MnAl2Ge (space group No. 194) was studied in PBEsol, where its volume per atom equals 14.2 Å³ per atom. Within PET-OMat-S (machine-learned potential), Fe2CoNi4W (space group No. 123) (1 + 1 superlattice) is found to have an elastic stiffness coefficient c44 of 132.3 GPa, a Poisson's ratio (Voigt–Reuss–Hill average) of 0.284, a polycrystalline longitudinal sound velocity of 5.441 km/s, an aggregate shear-wave velocity V_S of 2.987 km/s and an elastic Debye temperature θ_D of 439.3 K. CsRbBr2Cl4 (space group No. 166) (1 + 1 superlattice) was studied in PBEsol, where its average electron effective mass equals 0.95 m₀. Within r2SCAN, Y4AlGaSn4 (space group No. 59) (2 + 2 superlattice) is found to have a D_calc of 6.038 g/cm3, a ⟨d_NN⟩ of 2.969 Å, a unit-cell edge length a of 6.766 Å, a length of lattice vector b of 8.965 Å, a unit cell dimension c of 8.407 Å and a mean bond length at the Ga site for 8-fold coordination of 3.057 Å. Within HSE06, Co2LiGe (space group Fm-3m) is found to have a calculated electronic band gap of 0.00 eV. CaIrPtSiGe (space group No. 11) (2 + 2 superlattice) was studied in r2SCAN, where its enthalpy of formation equals -0.91 eV per atom. MgHf2C (space group No. 166) was studied in r2SCAN, where its density of states within about 0.4 eV of the Fermi energy equals 0.414 states/eV per atom. SrPtSnSiGe (space group No. 99) (1 + 1 superlattice) was studied in HSEsol, where its density of states within about 0.4 eV of the Fermi energy equals 0.239 states/eV per atom.